InAlP2 (Pmn21); PET-OMAD-S (machine-learned potential); V/N: 22.7 Å³/atom
ditantalum pentoxide (Cmmm, orthorhombic), (010) facet, 13.0 Å thick layer; DFT (PBEsol); surface energy: 0.75 J/m²
ordered Mg<sub>0.25</sub>Zn<sub>0.75</sub>S (P-43m, cubic); DFT (PBEsol); ΔH<sub>f</sub>: -0.97 eV/atom
Cd2MnS3 (P3m1), Se substituting for S (next to 3 Cd and 1 Mn), 1 in 12; DFT (PBE) (remark: not the ground state); ΔE<sub>sub</sub>: 0.21 eV
TaMoS<sub>4</sub> (Pm, monoclinic); PBE+D3(BJ); V/N: 17.8 Å³/atom
Hf<sub>3</sub>NbN<sub>4</sub> (C2/m, monoclinic); DFT (r2SCAN); near-Fermi-level density of states (DOS, window half-width ≈ 0.4 eV): 0.314 states/eV per atom
CoNi<sub>2</sub>Si<sub>6</sub> (I4/mmm, tetragonal), (100) facet, 5.7 Å thick layer; DFT (PBE); near-Fermi-level density of states (DOS, window half-width ≈ 0.2 eV): 0.498 states/eV per atom
orthorhombic tridymite (silicon(IV) oxide) (C222<sub>1</sub>, orthorhombic), (110) facet, 13.2 Å thick layer; PBE+D3(BJ) (remark: doubtful: it includes the strain energy of another functional's geometry); surface energy: 1.85 J/m² [experimental value: SiO2 (phase not stated): mean surface energy 0.3 J/m²]
xenotime-type scandium orthoarsenate, (110) facet, 4.8 Å thick layer; DFT (PBE); surface energy: 0.66 J/m²
InAlSe<sub>3</sub> (R3c, rhombohedral); DFT (PBE); lattice parameter a: 6.737 Å; unit cell dimension c: 18.03 Å
In<sub>4</sub>Ga<sub>2</sub>P<sub>3</sub>As<sub>3</sub> (P1, triclinic), neutral indium-on-phosphorus antisite (In<sub>P</sub>) (site 2 of 3), 24-atom cell, μ<sub>i</sub> = μ<sub>i</sub>(pure element); SevenNet-l3i5+D3(BJ) (machine-learned potential); ΔE<sub>f</sub>: 1.53 eV
Ti<sub>3</sub>Co<sub>3</sub>GeSi<sub>2</sub> (P31m, trigonal), neutral titanium vacancy (V<sub>Ti</sub>), 27-atom cell, μ<sub>i</sub> = μ<sub>i</sub>(pure element); PET-MAD-S 1.6 (machine-learned potential); ΔE<sub>f</sub>: 3.09 eV